Computed values

PbAg$_2$AlSe$_4$ (space group I222, no. 23) by r²SCAN-L => calculated band gap 0.0 eV